Simulation summary

## hexagonal La2O3 (P-3m1), Al on La's site next to Zr on La's site, in its lowest form at each charge
r²SCAN results
remark: not checked against measurements
Ω_rel for q = +1 with EF at the valence-band maximum: -9.8 Å³
relaxation volume of the defect with charge +1, electron chemical potential at the CBM: -9.5 Å³
linear strain dependence of the formation energy under in-plane biaxial tension on (001), defect charge +1, Fermi level pinned at the valence band edge: 412 meV/%
strain derivative of the defect formation energy for uniaxial stress along [100] (tensile strain positive), charge state +1, EF at the VBM, minimum over defect orientations: 69 meV/%
formation energy change per unit tensile strain under [100] uniaxial stress, highest value over orientations, q = +1, EF at the valence band maximum: 86 meV/%